First-principles data

According to DFT-r2SCAN, a BaTi/amorphous ZrO₂ gate stack (remark: a learned potential made the glass; this method failed a lab check: effective work function on HfO₂) has an effective work function of 3.554 eV.

At the r²SCAN+rVV10 with HSE06 band edges level, monoclinic HfTe₃(001)/cubic Ge(100) (remark: this method failed a lab check: a barrier's change between two metals on one substrate) shows an n-type Schottky barrier height of 0.70 eV and a p-type Schottky barrier height of -0.02 eV.